First-principles data

Compound  Space group  Method  Elastic Debye temperature [K]
ScNi2TaO6  R3  CAM-B3LYP  553.0
zirconium monosulfide  P6_3/mmc  PET-OMat-S (machine-learned potential)  538.1
CdZnSe2  P4/mmm  PBEsol  265.9
Ba3SnS4  Pmm2  r2SCAN  212.3
CaYSe2  P6_3/mmc  SevenNet-l3i5 (machine-learned potential)  256.9
PtPd2Au  P4/mmm  PBEsol  248.7
mercury indium sulfide  I-4  PBEsol+D3  203.7
In3Ga4P6As  Cm  PET-MAD-S 1.6 (machine-learned potential)  343.2
MgZn2SeTe2  P3m1  r2SCAN  228.4
NaScTe2  R-3m  r2SCAN  236.7
PbHgS2  P4/mmm  LDA  212.5
CaZnOTe  P6_3mc  PBEsol  279.4
Sr3Lu2O5Te  P4/mmm  r2SCAN  299.9
TaW2Mo8  C2/m  PBEsol  425.0
Sr3NbN3  Cmcm  PBEsol  346.4
Y4Pt4Ga  C2/m  r2SCAN  201.7
SrPb2Te3  P-3m1  LDA  190.8
MgY2  I4/mmm  HSE06  315.4
ZnInPTe  R3m  N12  260.6
Sr4Sb2O  I4mm  r2SCAN  258.1
B3Al3As2Sb4  P3m1  PBEsol  285.8
SrPd2In  Pmmn  SevenNet-l3i5 (machine-learned potential)  175.7
gallium orthoarsenate  C222_1  PBEsol  292.9
La4Au3Ge  Pmm2  HSE06  153.2